Computed values

With r2SCAN with spin–orbit coupling, we obtain for conduction electrons in Sr₃CaTi₄O₁₂ (space group C2) a S at carrier concentration 1e+18 cm⁻³ and T = 300 K of -604 μV K⁻¹, a S at carrier concentration 1e+19 cm⁻³ and T = 300 K of -408 μV K⁻¹, a S at carrier concentration 1e+20 cm⁻³ and T = 300 K of -228 μV K⁻¹ and a S at carrier concentration 1e+21 cm⁻³ and T = 300 K of -94 μV K⁻¹. With HSE06, we obtain for Ba₂SrS₃ (space group P3̄m1) an electronic dielectric constant of 4.28, a n of 2.07, a birefringence of 0.004, a normal-incidence reflectivity from ε∞ of 0.121 and an electronic dipole polarizability of 23.0 Å³ per formula unit. With r2SCAN+U, we obtain for TaVO₄ (space group C2/m) a Ta–O nearest-neighbor distance of 1.82 Å and a V–O nearest-neighbor distance of 1.91 Å. Calculations on p-type carriers in Tl₂SnF₆ (space group P3̄m1) with HSE06 with spin–orbit coupling yield a S at carrier concentration 1e+18 cm⁻³ and T = 600 K of 866 μV K⁻¹, a S at carrier concentration 1e+19 cm⁻³ and T = 600 K of 667 μV K⁻¹, a S at carrier concentration 1e+20 cm⁻³ and T = 600 K of 469 μV K⁻¹ and a S at carrier concentration 1e+21 cm⁻³ and T = 600 K of 269 μV K⁻¹. With r2SCAN+rVV10, we obtain for Rb₂NaPaTe₄ (space group P2/m) (300 K) an a-axis κph within one 100 nm crystallite of 0.67 W/m-K, a lattice thermal conductivity along the b axis within a single 100 nm grain of 1.1 W/m-K and a lattice thermal conductivity along the c axis within a single 100 nm grain of 1.1 W/m-K. Calculations on Tb2NiMnO6 (space group P21/c) (at 600 K) with r2SCAN+U yield a frequency ω at which the normalized cumulative κL of 100 nm grains reaches 50% of 72 cm⁻¹ and a frequency ω at which the normalized cumulative κL of 100 nm grains reaches 90% of 260 cm⁻¹. With r2SCAN, we obtain for TiGeSi (space group C2/c) a vibrational Helmholtz free energy at 50 K of 43 meV per atom, a vibrational Helmholtz free energy at 100 K of 41 meV per atom, a vibrational Helmholtz free energy at 200 K of 29 meV per atom, a vibrational Helmholtz free energy at 298 K of 7 meV per atom, a vibrational Helmholtz free energy at 600 K of -100 meV per atom and a vibrational Helmholtz free energy at 1000 K of -302 meV per atom. With r2SCAN+rVV10, we obtain for MgGa2Te4 (space group I-42m) (at 300 K) an a-axis κph within one 100 nm crystallite of 5.0 W/m-K, a lattice thermal conductivity along the b axis within a single 100 nm grain of 5.0 W/m-K and a lattice thermal conductivity along the c axis within a single 100 nm grain of 1.7 W/m-K.